First-principles data

harmonic transition-state theory on rev-vdW-DF2 predicts that the reaction Al(EtCp)Cl* → AlCl* + (EtCp)* on Al-terminated Ni2Al3(10-11) (remark: this method missed its lab check on barriers; DFT didn't follow the whole path) has a log10 k_fwd (s⁻¹) at 200 °C of 6.9, a log10 k_fwd (s⁻¹) at 300 °C of 8.1, a log10 k_fwd (s⁻¹) at 400 °C of 8.9 and a 300 °C reverse rate constant per site at unit coverages, log10(k/s⁻¹) of 2.0.

harmonic transition-state theory on rev-vdW-DF2 gives the reaction Ir(CH2CHCH2)2* + O* → Ir(CH2CHCH2)* + CH2CH(CH2)O* on Ir(100) (remark: this method missed its lab check on barriers; only an estimate, as no saddle converged) a 200 °C forward rate constant per site at unit coverages, log10(k/s⁻¹) of -17.1, a 300 °C forward rate constant per site at unit coverages, log10(k/s⁻¹) of -11.6, a 400 °C forward rate constant per site at unit coverages, log10(k/s⁻¹) of -7.7 and a 300 °C reverse rate constant per site at unit coverages, log10(k/s⁻¹) of -10.1.

harmonic transition-state theory on r2SCAN+rVV10//rev-vdW-DF2 predicts that the reaction Ru(EtCp)* + H* → Ru* + EtCpH* on Al/Ru-terminated RuAl(110) (EtCpH: 1-ethylcyclopentadiene) (remark: the same calculation in rev-vdW-DF2 missed its lab check on barriers; DFT didn't follow the whole path; the slab's lower magnetic state isn't used) has a 200 °C forward rate constant per site at unit coverages, log10(k/s⁻¹) of -12.0, a 300 °C forward rate constant per site at unit coverages, log10(k/s⁻¹) of -7.8, a 400 °C forward rate constant per site at unit coverages, log10(k/s⁻¹) of -4.8 and a 300 °C reverse rate constant per site at unit coverages, log10(k/s⁻¹) of 7.5.

harmonic transition-state theory on rev-vdW-DF2 predicts that the reaction AlH3(N(CH3)3)* → AlH2(N(CH3)3)* + H* on Al-terminated Al3Ta(110) precovered with 7.2 Cl per nm² (supercell area of 1.4 nm²) (remark: this method missed its lab check on clean surfaces' barriers; the surface itself rearranges; an adsorbed state may be short-lived; the layer has a lower arrangement that the search missed; may include a further rebuilding of the surface; may be too fast, as any rise to the separated fragments isn't counted) has a log10 k_fwd (s⁻¹) at 200 °C of 12.0, a log10 k_fwd (s⁻¹) at 300 °C of 12.1 and a log10 k_fwd (s⁻¹) at 400 °C of 12.2.

harmonic transition-state theory on RPBE//rev-vdW-DF2 gives the surface reaction Rh(hfac)(CO)₂* -> Rh(hfac)(CO)* + CO* over the (111) facet of Rh precovered with 7.6 H per nm² (1.57 nm² cell, hfac: hexafluoroacetylacetonate) (remark: the barrier may be too high, as the path starts above the reactants' lowest state; may be too fast, as any rise to the separated fragments isn't counted) a log10 k_fwd (s⁻¹) at 200 °C of 8.6, a log10 k_fwd (s⁻¹) at 300 °C of 9.3, a log10 k_fwd (s⁻¹) at 400 °C of 9.8 and a log10 of the unblocked reaction probability per gas-surface encounter at 300 °C (no blocking by the layer) of -10.5.

harmonic transition-state theory on optB88-vdW//rev-vdW-DF2 gives the reaction H2O* → OH* + H* on Ru(10-15) precovered with 1.2 dmbd per nm² (1.69 nm² cell, dmbd: 2,3-dimethylbutadiene) (remark: the same calculation in rev-vdW-DF2 missed its lab check on clean surfaces' barriers) a log10 k_fwd (s⁻¹) at 200 °C of 9.0, a log10 k_fwd (s⁻¹) at 300 °C of 9.6, a log10 k_fwd (s⁻¹) at 400 °C of 10.1 and a 300 °C reverse rate constant per site at unit coverages, log10(k/s⁻¹) of 0.7.

harmonic transition-state theory on optB88-vdW//rev-vdW-DF2 predicts that the dissociation of adsorbed HCOOH to adsorbed CHOH and O on Mo(321) with 1.8 preadsorbed acetylacetonate ligands per nm² (1.67 nm² cell, acac: acetylacetonate) (remark: the same calculation in rev-vdW-DF2 missed its lab check on clean surfaces' barriers; the layer has a lower arrangement that the search missed) has a log10 k_fwd (s⁻¹) at 200 °C of 6.7, a log10 k_fwd (s⁻¹) at 300 °C of 7.8, a log10 k_fwd (s⁻¹) at 400 °C of 8.5 and a 300 °C reverse rate constant per site at unit coverages, log10(k/s⁻¹) of -2.9.

harmonic transition-state theory on optB88-vdW//rev-vdW-DF2 gives dmap release from adsorbed Al(dmap)I2, Al(dmap)I2* → AlI₂* + dmap*, on Al-terminated NiAl(100) (dmap: 1-dimethylamino-2-propoxide) (remark: the same calculation in rev-vdW-DF2 missed its lab check on barriers; close to its periodic image, so may depend on the cell's size) a log10 k_fwd (s⁻¹) at 200 °C of 6.0, a log10 k_fwd (s⁻¹) at 300 °C of 7.3, a log10 k_fwd (s⁻¹) at 400 °C of 8.2 and a log10 γ at 300 °C, γ = reaction probability per gas-surface collision of 0.0.